Simulation summary

Within r2SCAN, LuScB₂O₆ [R3̄, rhombohedral] (remark: without LO-TO splitting) is found to have a highest zone-center phonon of 1242 cm⁻¹.
Within HSE06, InAl₃P₃Bi [P3m1, trigonal] (remark: without LO-TO splitting) is found to have a highest zone-center phonon of 451 cm⁻¹.
MgLaSn₂ [P4/mmm, tetragonal] was studied in optPBE-vdW (remark: without LO-TO splitting), where its highest zone-center phonon equals 176 cm⁻¹.
Within HSE06+D3, YSI [Pmmn] (remark: without LO-TO splitting) is found to have a highest zone-center phonon of 315 cm⁻¹.
ZrAuCl₆ [P1̄, triclinic] (-3% (010) biaxial strain, out-of-plane dimension fixed) was studied in r2SCAN+D3(BJ) (remark: without LO-TO splitting), where its highest zone-center phonon equals 355 cm⁻¹.
C15b MgCu₄Sn was studied in LDA (remark: without LO-TO splitting), where its highest zone-center phonon equals 355 cm⁻¹.
YHfIrZn [F4̄3m, cubic] was studied in HSE06 (remark: without LO-TO splitting), where its highest zone-center phonon equals 197 cm⁻¹.
Ga4AlAs3N2 [C2] (at 12 GPa) was studied in PET-OMAD-S (machine-learned potential) (remark: without LO-TO splitting), where its highest zone-center phonon equals 688 cm⁻¹.